Computed values

Calculations on neutral antisite zinc on the silver sublattice in cubic Ag$_{3}$Zn (Pm$\bar{3}$m, #221) (32-atom cell, Ag-rich) with PBEsol yield a defect formation energy of 0.1 eV.